formula & symmetry & theory & r2SCAN spin splitting at the valence band maximum [meV] & coefficient of the k-linear term in the valence-band-edge spin splitting calculated with r2SCAN [eV Å] & Rashba contribution to the spin texture at the valence band edge (r2SCAN) [%] & r²SCAN spin-splitting energy ΔE at the CBM [meV] & r²SCAN linear spin-splitting constant α_CBM [eV Å] \\
\hline
HgCdBe2S4 & I-42m, No. 121 & r2SCAN with spin-orbit coupling & 0.000 & 0.02 & 0.00 & 0.000 & 0.05 \\
scheelite-type HfGeO4 & - & r2SCAN with spin-orbit coupling & 0.000 & 0.00 & 0.00 & 0.000 & 0.00 \\
Cd4ZnS5 & R3m, No. 160 & r2SCAN with spin-orbit coupling & 0.000 & 0.04 & 0.00 & 0.000 & 0.00 \\